DFT results

crystal, functional, result
tetragonal AlInAs2(100) [zincblende (110)] with a rhombohedral TlBiTe2(01-12) overlayer, r2SCAN+rVV10, interfacial work of separation 0.48 J m⁻²; shortest nearest-neighbor distance across the interface 2.62 angstrom; interface dipole -0.15 eV
MgS/Zn0.75Mg0.25Se on GaAs(110), HSE06 + SOC, conduction band step from MgS to Zn0.75Mg0.25Se -0.515 eV; valence band step from Zn0.75Mg0.25Se to MgS -1.467 eV; calculated band gap of MgS 4.532 eV; calculated band gap of Zn0.75Mg0.25Se 2.550 eV